r2SCAN+U run on Sr2FeAlO6 (space group P4/mmm) finished: formation energy per atom = -2.60 eV atom⁻¹
r2SCAN run on ErB₂C₂ (space group P4/mbm, no. 127) finished: formation energy per atom = -0.55 eV atom⁻¹
r2SCAN run on Nb₂MgO₄ (space group Pbcm, no. 57) finished: formation energy per atom = -2.71 eV atom⁻¹
r2SCAN+U run on VSF₃ (space group P2₁/c, no. 14) finished: formation energy per atom = -2.28 eV atom⁻¹